Computed values

| Crystal | Symmetry | Method | Remark | Hole mass (harmonic mean over directions) [m_e] |
|---|---|---|---|---|
| SnSi4Ge5 | I-4m2 | PBE | doubtful: the gap is so narrow that the bands may be inverted | 0.091 |